Calculated properties

With r2SCAN+rVV10, we obtain for a surface Hf atom (bonded to 6 O, and to Br of the adsorbate; 1.8 Å below the adsorbate-free surface's top heavy atom; one of 3 alike) beside reacted HfBr4 (split into Br3Hf (on Hf and O) and Br (on Hf)) on hydroxylated (-111) face of monoclinic-phase HfO₂ bearing 2.3 terminal and 2.3 bridging OH groups per square nanometer (adsorption density 0.76 nm⁻²) (remark: other products may be lower) a smallest bond length d(Hf–O) of 2.03 Å, a largest bonded Hf–O distance of 2.39 Å and a surface–adsorbate Hf–Br bond length of 2.97 Å.
Calculations on a Hf atom (in C4H12HfO4; bonded to 4 O, and to F of the surface) of reacted Hf(OMe)4 (turned into C4H12FHfO4 (with F from the slab, on Si)) on β-Si3N4(0001) with 6.0 F and 6.0 NH per nm² (adsorption density 0.67 nm⁻²) with r2SCAN+rVV10 (remark: other products may be lower) yield a smallest bond length d(Hf–O) of 1.91 Å, a largest bonded Hf–O distance of 2.37 Å, a length of the Hf-F bond to the substrate of 2.00 Å and a z coordinate relative to the highest non-hydrogen atom of the slab without adsorbate of 2.0 Å.
Calculations on a Hf atom (in Cl3H3HfO4Ta; bonded to 2 O and 3 Cl, and to O of the surface) of the adsorbed product of the step Ta-O-H* + HfCl4 → Ta-O-HfCl3* + HCl (earlier: TaCl5 binds at O-H and loses Cl as HCl, then H2O replaces the grafted group's Cl with OH, releasing HCl (four times)) on α-cristobalite SiO2(101) with 4.9 single silanols per nm² (coverage 0.61 per nm²) with r2SCAN+rVV10 (remark: the product may have lower forms) yield a smallest bond length d(Hf–O) of 2.00 Å, a largest bonded Hf–O distance of 2.15 Å, a smallest bond length d(Hf–Cl) of 2.32 Å, a largest bonded Hf–Cl distance of 2.42 Å, a length of the Hf-O bond to the substrate of 2.61 Å and a z coordinate relative to the highest non-hydrogen atom of the slab without adsorbate of 2.3 Å.